Computed values

- Ga4PAs2Sb [No. 156], neutral vacancy on the P sublattice, calculated in a cell of 32 atoms: DFT (PBE) DOS near E_F (about ±0.4 eV) 0.113 states/eV per atom
- Hf2Zr2NbN5 [No. 160]: AM05 DOS near E_F (about ±0.4 eV) 0.338 states/eV per atom
- Ti2VCN2 [No. 164], vanadium-site Bi, 1 out of 4: DFT (r2SCAN) DOS near E_F (about ±0.4 eV) 0.368 states/eV per atom, electron spin polarization in an energy window around E_F 37.27 %, M_tot per cell 5.271 Bohr magnetons, largest local spin magnetic moment μ_spin 1.708 Bohr magnetons
- skutterudite LaOs4P12, P-site As, 1 out of 24: DFT (PBE) (remark: doubtful) DOS near E_F (about ±0.4 eV) 0.237 states/eV per atom
- TiMoSi4 [F222]: DFT (PBE) DOS near E_F (about ±0.4 eV) 0.374 states/eV per atom
- WTiO4 [No. 8], W-site Nb (site 1 of 2), with 16.7% niobium: DFT (PBEsol) DOS near E_F (about ±0.4 eV) 0.250 states/eV per atom
- ordered Hf0.2Ti0.8N [No. 12], neutral vacancy on the N sublattice (next to 6 Ti), calculated in a cell of 30 atoms: DFT (PBE) DOS near E_F (about ±0.4 eV) 0.440 states/eV per atom
- TiNbSi4 [No. 38], Si-site Ge (site 4 of 4), with 25% germanium: DFT (r2SCAN) DOS near E_F (about ±0.4 eV) 0.396 states/eV per atom
- rutile IrO2: DFT (PBE) DOS near E_F (about ±0.4 eV) 0.484 states/eV per atom
- Hf6CoNi3Si6 [No. 8]: r2SCAN+rVV10 DOS near E_F (about ±0.4 eV) 0.494 states/eV per atom, ΔE_mix vs. Cmcm Hf3Co2Si3 and Cmcm Hf3Ni2Si3 1.844 meV atom⁻¹
- LiTi3S6 [No. 164]: DFT (r2SCAN) DOS near E_F (about ±0.4 eV) 0.337 states/eV per atom
- HfVS4 [P-3m1]: PBE+D3(BJ) DOS near E_F (about ±0.4 eV) 0.396 states/eV per atom, electron spin polarization in an energy window around E_F 72.02 %, largest local spin magnetic moment μ_spin 1.078 Bohr magnetons
- ordered ZrIn1.5Al1.5 [No. 115]: DFT-LDA DOS near E_F (about ±0.4 eV) 0.482 states/eV per atom
- Cd2SnS2Se [I4mm], Al substituting for Sn, 1 in 5: DFT (r2SCAN) (remark: doubtful: this method may have relaxed the cell to another structure than the given one) DOS near E_F (about ±0.4 eV) 0.071 states/eV per atom
- ZnSnAs2 [R3m], Se substituting for As (next to 1 Sn and 3 Zn), 7.14% Se: DFT (PBE) DOS near E_F (about ±0.4 eV) 0.131 states/eV per atom
- TaMoS2Se2 [No. 160], neutral vacancy on the Se sublattice (next to 3 Ta), calculated in a cell of 24 atoms: PBE+D3(BJ) DOS near E_F (about ±0.4 eV) 0.226 states/eV per atom